DFT results

Q: What does DFT-PBEsol give for NbTaNa₂O₆ [R3] (remark: doubtful)?
A: The hole effective mass m_h* harmonically averaged over directions is 4.610 mₑ.